Computed values

| Crystal | System | Theory | Remark | Result |
|---|---|---|---|---|
| (21-30)-oriented 180° domain wall in AlN with the wurtzite structure | IDB*, kink density 1 per 2.5 cells, wall displacement via kink migration, εxx = εyy = +2% with z along the polar axis | r2SCAN+rVV10 | - | d_mean(Al) inside a domain 1.908 angstrom; mean bond length of Al at the wall 1.904 angstrom; average bond distance around Al in the transition state of domain-wall migration 1.911 angstrom |
| (11-20)-oriented 180° domain wall in Al0.250In0.750N with the wurtzite structure | armchair IDB, one random alloy configuration, 240 sites | r2SCAN+rVV10 | - | d_mean(Al) inside a domain 1.923 angstrom; d_mean(In) inside a domain 2.151 angstrom; mean bond length of Al at the wall 1.918 angstrom; mean bond length of In at the wall 2.148 angstrom |
| the 180° domain wall on (10-10) in wurtzite Al0.926Y0.037B0.037N | the zigzag inversion boundary IDB*, one random arrangement of 216 sites | r2SCAN+rVV10 | - | d_mean(Al) inside a domain 1.893 angstrom; d_mean(Y) inside a domain 2.172 angstrom; d_mean(B) inside a domain 1.678 angstrom; mean bond length of Al at the wall 1.887 angstrom; mean bond length of Y at the wall 2.286 angstrom; mean bond length of B at the wall 1.669 angstrom |
| (11-20)-oriented 180° domain wall in Al0.500Ga0.500N with the wurtzite structure | armchair IDB, one random alloy configuration, 240 sites | r2SCAN+rVV10 | - | d_mean(Al) inside a domain 1.891 angstrom; d_mean(Ga) inside a domain 1.943 angstrom; mean bond length of Al at the wall 1.884 angstrom; mean bond length of Ga at the wall 1.937 angstrom |
| brookite TiO2 with 2 Al substituting for Ti and 1 O vacancy per 8 formula units | single SQS, zero stress, space group P1 | r2SCAN+rVV10 | not checked against measurements; the brookite cell's phonons weren't tested | mean aluminum–ligand distance 1.866 angstrom; effective coordination number (ECoN) of Al 5.4; mean titanium–ligand distance 1.917 angstrom; effective coordination number (ECoN) of Ti 5.2 |
| (21-30)-oriented 180° domain wall in Al0.667Sc0.333N with the wurtzite structure | IDB*-type boundary kinked every 2½ cells, advancing by displacement of its kinks, a single 216-site random arrangement | r2SCAN+rVV10 | - | d_mean(Al) inside a domain 1.912 angstrom; d_mean(Sc) inside a domain 2.073 angstrom; mean bond length of Al at the wall 1.913 angstrom; mean bond length of Sc at the wall 2.075 angstrom |
| α-PbO2-type polymorph of TiO2 with 2 Al-for-Ti and 2 F-for-O substitutions in 8 f.u. | lowest-energy configuration found, zero stress, space group P1 | r2SCAN+rVV10 | not checked against measurements; the α-PbO2-type cell's phonons weren't tested | mean aluminum–ligand distance 1.888 angstrom; effective coordination number (ECoN) of Al 6; mean titanium–ligand distance 1.924 angstrom; effective coordination number (ECoN) of Ti 5.3 |
| the 180° domain wall on (10-10) in wurtzite Al0.954Sc0.046N | the zigzag inversion boundary IDB*, one random arrangement of 216 sites | r2SCAN+rVV10 | - | d_mean(Al) inside a domain 1.892 angstrom; d_mean(Sc) inside a domain 2.051 angstrom; mean bond length of Al at the wall 1.887 angstrom; mean bond length of Sc at the wall 2.053 angstrom |